Simulation summary

We ran r2SCAN+rVV10 on rescaled r2SCAN geometries on Br diffusing interstitially in hexagonal tungsten carbide WC (P-6m2, No. 187) (at rest Br takes a site of C and pushes that atom out) (remark: not checked against measurements; the small cell strains the interstitial, raising its energy; the small cell strains the saddle, raising its energy; a lower path may have been missed) and found that its Em in the (001) plane (w/o ZPE) is 6.43 eV and its migration energy Em within the (001) plane including r2SCAN ZPE is 6.42 eV.